r2SCAN+rVV10 run on otherwise H-covered InN(0001), reaction CH3* + H* → CH2* + H2(g) (elimination from an adsorbed fragment; the group's H leaves with the other site's H) at two neighbouring top atoms (In-CH3 and In-H), H on three top atoms in four, 1.30 nm² cell finished: Bader charge on the reacting In atom in the transition state = 1.50 e, Bader charge on the reacting C atom in the transition state = -0.75 e
r2SCAN+rVV10 run on otherwise unpassivated InAs(110) surface, reaction AsH3(g) + CH3* → AsH2* + CH4(g) (exchange with a surface group; the molecule's H atom bonds to the surface group's C atom, and the rest of the molecule stays on the surface) at a surface In atom, a neighbouring As bears H, 1.57 nm² cell finished: Bader charge on the reacting In atom in the transition state = 0.94 e, Bader charge on the reacting C atom in the transition state = -0.42 e, Bader charge on the reacting As atom in the transition state = 0.32 e, Bader charge on the reacting H atom in the transition state = 0.15 e